According to PBEsol on r2SCAN+rVV10 geometries, a freestanding (-111)-oriented monoclinic ZrO2 (P21/c) thin film with a thickness of 6 cation layers (bare, doped with 2 Dy for Zr and 1 O vacancy per 44 Å² cell, dopants in the outermost cation layer) (remark: the same calculation in r2SCAN+rVV10 missed its lab check) has a segregation energy of Dy from the film's middle, negative if favorable of -0.921 eV per Dy.

According to r2SCAN+rVV10, a freestanding (101)-oriented tetragonal Hf0.5Zr0.5O2 (P42/nmc) thin film with a thickness of 6 cation layers (indexed on a 3.6 × 3.6 × 5.2 Å cell, Hf and Zr in alternate planes, bare, doped with 2 Dy for Hf and 1 O vacancy per 45 Å² cell, dopants in the outermost cation layer) (remark: this method missed its lab check; the doped film is only metastable; the doped film is only metastable with the dopants in the middle; includes a rearrangement of a face with the dopants in the middle) has a segregation energy of Dy from the film's middle, negative if favorable of -0.633 eV per Dy.